According to TM, tetragonal Cu5GeSn in P4/mmm, tetragonal (remark: doubtful: it includes the strain energy of another functional's geometry) has a ΔEf of 0.02 eV/atom. At the PBEsol level, rhombohedral CaHMgP in R-3m, rhombohedral shows a ΔEf of -0.81 eV/atom. At the vdW-DF2 level, trigonal O6PPtTl in P312, trigonal (remark: doubtful: it includes the strain energy of another functional's geometry) shows a ΔEf of -1.03 eV/atom. According to LDA, tetragonal Cu4FeS5 in I-4, tetragonal (remark: doubtful: it includes the strain energy of another functional's geometry) has a ΔEf of -0.31 eV/atom. According to PBEsol, monoclinic CrInO2 in C2/m, monoclinic has a ΔEf of -1.58 eV/atom. According to BEEF-vdW, triclinic B4Cu4SSe6Te in P1, triclinic has a ΔEf of -0.08 eV/atom. According to vdW-DF3-opt2, tetragonal GeTaY in I4/mmm, tetragonal (remark: doubtful: it includes the strain energy of another functional's geometry) has a ΔEf of -0.62 eV/atom. According to TM, PtTe2O6F2 in P-3 (remark: doubtful: it includes the strain energy of another functional's geometry) has a ΔEf of -0.92 eV/atom. At the MACE-MPA-0+D3(BJ) (machine-learned potential) level, Bi4Ti3O12 in I4/mmm shows a ΔEf of -2.30 eV/atom. According to PBEsol, orthorhombic B4Co2Mn in Immm, orthorhombic has a ΔEf of -0.41 eV/atom. At the PBEsol level, ZrCo6Ge4Si2 in P-6m2 shows a ΔEf of -0.51 eV/atom. According to HSE06, tetragonal Fe3Ni12Pt in P4/mmm, tetragonal has a ΔEf of -0.22 eV/atom.